DFT results

OsSc6Sb2 [P-62m], element: Os; r2SCAN, harmonic; lowest zone-centre optical mode frequency calculated with r2SCAN (negative if imaginary) 63 1/cm; frequency of the top phonon branch at Γ at the r2SCAN level, ignoring LO-TO splitting 283 1/cm; r2SCAN minimum phonon frequency ω_min over cell-doubling modes (< 0 if imaginary) 32 1/cm; largest imaginary phonon frequency (r2SCAN, given as negative, 0 if none) 0 1/cm; maximum phonon wavenumber at the r2SCAN level 284 1/cm; r2SCAN phonon frequency averaged over all modes 155 1/cm
Al4Ru3Ni [Im-3m]; r2SCAN, harmonic; lowest zone-centre optical mode frequency calculated with r2SCAN (negative if imaginary) 120 1/cm; frequency of the top phonon branch at Γ at the r2SCAN level, ignoring LO-TO splitting 381 1/cm; r2SCAN minimum phonon frequency ω_min over cell-doubling modes (< 0 if imaginary) 106 1/cm; largest imaginary phonon frequency (r2SCAN, given as negative, 0 if none) 0 1/cm; maximum phonon wavenumber at the r2SCAN level 382 1/cm; r2SCAN phonon frequency averaged over all modes 248 1/cm
Al3Ni2La [P6/mmm], element: Ni; r2SCAN, harmonic; lowest zone-centre optical mode frequency calculated with r2SCAN (negative if imaginary) 113 1/cm; frequency of the top phonon branch at Γ at the r2SCAN level, ignoring LO-TO splitting 424 1/cm; r2SCAN minimum phonon frequency ω_min over cell-doubling modes (< 0 if imaginary) 71 1/cm; largest imaginary phonon frequency (r2SCAN, given as negative, 0 if none) 0 1/cm; maximum phonon wavenumber at the r2SCAN level 432 1/cm; r2SCAN phonon frequency averaged over all modes 194 1/cm
InYS3 [Pnma], element: In; r2SCAN, harmonic; lowest zone-centre optical mode frequency calculated with r2SCAN (negative if imaginary) -42 1/cm; frequency of the top phonon branch at Γ at the r2SCAN level, ignoring LO-TO splitting 332 1/cm; r2SCAN minimum phonon frequency ω_min over cell-doubling modes (< 0 if imaginary) -39 1/cm; largest imaginary phonon frequency (r2SCAN, given as negative, 0 if none) -42 1/cm; maximum phonon wavenumber at the r2SCAN level 357 1/cm
InY2S [P6_3/mmc]; r2SCAN, harmonic; lowest zone-centre optical mode frequency calculated with r2SCAN (negative if imaginary) 60 1/cm; frequency of the top phonon branch at Γ at the r2SCAN level, ignoring LO-TO splitting 301 1/cm; r2SCAN minimum phonon frequency ω_min over cell-doubling modes (< 0 if imaginary) -25 1/cm; largest imaginary phonon frequency (r2SCAN, given as negative, 0 if none) -25 1/cm; maximum phonon wavenumber at the r2SCAN level 311 1/cm
Ag3LiO2 [Ibam], element: Ag; r2SCAN, harmonic; lowest zone-centre optical mode frequency calculated with r2SCAN (negative if imaginary) 47 1/cm; frequency of the top phonon branch at Γ at the r2SCAN level, ignoring LO-TO splitting 472 1/cm; r2SCAN minimum phonon frequency ω_min over cell-doubling modes (< 0 if imaginary) 36 1/cm; largest imaginary phonon frequency (r2SCAN, given as negative, 0 if none) 0 1/cm; maximum phonon wavenumber at the r2SCAN level 533 1/cm; r2SCAN phonon frequency averaged over all modes 241 1/cm
Ho2Ti2O7 [Fd-3m]; r2SCAN, harmonic; lowest zone-centre optical mode frequency calculated with r2SCAN (negative if imaginary) 19 1/cm; frequency of the top phonon branch at Γ at the r2SCAN level, ignoring LO-TO splitting 792 1/cm; r2SCAN minimum phonon frequency ω_min over cell-doubling modes (< 0 if imaginary) 25 1/cm; largest imaginary phonon frequency (r2SCAN, given as negative, 0 if none) 0 1/cm; maximum phonon wavenumber at the r2SCAN level 820 1/cm; r2SCAN phonon frequency averaged over all modes 341 1/cm
Rb2Sb4S7 [P2_1/c]; r2SCAN+rVV10, harmonic; lowest zone-centre optical mode frequency calculated with r2SCAN (negative if imaginary) -25 1/cm; frequency of the top phonon branch at Γ at the r2SCAN level, ignoring LO-TO splitting 349 1/cm; r2SCAN minimum phonon frequency ω_min over cell-doubling modes (< 0 if imaginary) -37 1/cm; largest imaginary phonon frequency (r2SCAN, given as negative, 0 if none) -37 1/cm; maximum phonon wavenumber at the r2SCAN level 351 1/cm
SnTa4C2 [Cmcm], element: Ta; r2SCAN, harmonic; lowest zone-centre optical mode frequency calculated with r2SCAN (negative if imaginary) 27 1/cm; frequency of the top phonon branch at Γ at the r2SCAN level, ignoring LO-TO splitting 633 1/cm; r2SCAN minimum phonon frequency ω_min over cell-doubling modes (< 0 if imaginary) 28 1/cm; largest imaginary phonon frequency (r2SCAN, given as negative, 0 if none) 0 1/cm; maximum phonon wavenumber at the r2SCAN level 633 1/cm; r2SCAN phonon frequency averaged over all modes 264 1/cm
PbZrO4 [I41/a]; r2SCAN, harmonic; lowest zone-centre optical mode frequency calculated with r2SCAN (negative if imaginary) 14 1/cm; frequency of the top phonon branch at Γ at the r2SCAN level, ignoring LO-TO splitting 659 1/cm; r2SCAN minimum phonon frequency ω_min over cell-doubling modes (< 0 if imaginary) -47 1/cm; largest imaginary phonon frequency (r2SCAN, given as negative, 0 if none) -47 1/cm; maximum phonon wavenumber at the r2SCAN level 682 1/cm
Ag2BaO2 [I4_1/amd]; r2SCAN, harmonic; lowest zone-centre optical mode frequency calculated with r2SCAN (negative if imaginary) 34 1/cm; frequency of the top phonon branch at Γ at the r2SCAN level, ignoring LO-TO splitting 518 1/cm; r2SCAN minimum phonon frequency ω_min over cell-doubling modes (< 0 if imaginary) 30 1/cm; largest imaginary phonon frequency (r2SCAN, given as negative, 0 if none) 0 1/cm; maximum phonon wavenumber at the r2SCAN level 570 1/cm; r2SCAN phonon frequency averaged over all modes 194 1/cm
YbBr2 [Fm-3m]; r2SCAN, harmonic; lowest zone-centre optical mode frequency calculated with r2SCAN (negative if imaginary) 79 1/cm; frequency of the top phonon branch at Γ at the r2SCAN level, ignoring LO-TO splitting 128 1/cm; r2SCAN minimum phonon frequency ω_min over cell-doubling modes (< 0 if imaginary) -39 1/cm; largest imaginary phonon frequency (r2SCAN, given as negative, 0 if none) -39 1/cm; maximum phonon wavenumber at the r2SCAN level 146 1/cm